Computed values

RuSn₂ (space group I4/mcm, tetragonal)
functional: DFT-LDA
density of electronic states g(E) within roughly 0.4 eV on either side of the Fermi level: 0.692 states/eV per atom